r2SCAN+rVV10 predicts that the reaction B2H6(g) → BH3* + BH3(g) (dissociative adsorption) at two neighbouring top atoms (bare Si and bare Si) on otherwise H-passivated Si(111) surface (1.15 nm² slab cell) (remark: not checked against measurements) has an E_ads before reaction (negative = bound) of -0.27 eV and a reaction energy after desorption of the gaseous product, relative to the separated reactants of 0.88 eV.